First-principles data

At the r2SCAN+U level, Cu3MgFe4O12 (space group Im-3) (remark: metallic, and in good metals electrons carry most of the heat) shows a Pugh's ductility index (B/G) of 2.35, a longitudinal elastic wave velocity (v_l) of 7.68 km/s, a transverse wave speed c_T of 4.00 km/s, an average elastic wave velocity v_m of 4.48 km/s, a T_D of 624 K and a minimum phonon thermal conductivity of 1.9 W/m-K. At the r²SCAN level, InEuGe2O7 (space group C2, monoclinic) shows a μ_0M_s of 0.47 T. According to r²SCAN, CaYCo (space group Cmcm) has a C44 of 22.4 GPa, a C55 of 20.8 GPa and a C66 of 28.2 GPa. At the r²SCAN level, Cu6Ca2P5 (space group I4/mmm, tetragonal) shows an average interband contribution to Im(ε) in the 800–2500 nm range of 11. According to r²SCAN, Rh5Sc2B2Sb (space group P4/mbm, tetragonal) has a C11 of 331 GPa, a C12 of 122 GPa, a C13 of 153 GPa, a C33 of 336 GPa, a C44 of 96.7 GPa and a C66 of 111 GPa. According to r2SCAN+rVV10, the 237Np nuclear gamma resonance (NGR) spectrum of NpScK2S4 (space group P2/m, monoclinic) has a δ(Np) relative to NpAl2 of 18 mm/s. At the r²SCAN level, Sr2InAl (space group P4/mmm) shows a plasma frequency of 5.25 eV, a root-mean-square Fermi velocity of 7.98 ×10⁵ m/s, a λ × ρ_0 of 15.1 ×10⁻¹⁶ Ω m², a minimum unscreened plasma frequency of 5.13 eV, a largest intraband plasma frequency of 5.31 eV and a ρ × λ (best axis) of 14.3 ×10⁻¹⁶ Ω m². At the r2SCAN+rVV10 level, K2MnCr2Se6 (space group C2/m) shows an E_hull of 0.0 meV atom⁻¹, an atomization energy per atom of 3.66 eV per atom and a crystallographic density D_x of 4.39 g cm⁻³. According to r2SCAN+U, SnSc2FeO6 (space group P1, triclinic) has a formation energy per atom of -2.81 eV per atom. At the r²SCAN level, PdNb2Ti (space group F-43m, cubic) shows a Re(ε) at 633 nm of -16 and an imaginary dielectric function ε_2(633 nm) of 54. According to r²SCAN, Sn4Ni (space group Ccce, orthorhombic) has a shortest Ni–Sn distance of 2.70 angstrom. At the r²SCAN level, Pt2EuCa3Si6 (space group P6/mmm, hexagonal) shows a Eu-projected spin moment magnitude from a calculation with spin-orbit coupling of 6.68 μ_B. At the r²SCAN level, GaMn8Ta3 (space group P3m1, trigonal) shows a Ta-projected spin moment magnitude from a calculation with spin-orbit coupling of 0.11 μ_B. At the r2SCAN with spin–orbit coupling level, CaYRu4 (space group F-43m) shows a total spin magnetisation (μ₀M_spin) of 0.35 T. At the r2SCAN+rVV10 level, C6H9Cl3O3 (space group P2_1, monoclinic) shows a calculated bandgap of 4.91 eV. According to r²SCAN, NaLaScNbO6 (space group C2/m) has a m_e* (DOS) of 1.9 m_e, a N_c at 300 K of 6.6e+19 per cm³, a CB1–CB2 separation of 0.05 eV, a m_h of 3.5 m_e, a hole density-of-states effective mass of 6.7 m_e and a 300 K effective density of valence-band states N_V of 4.3e+20 per cm³.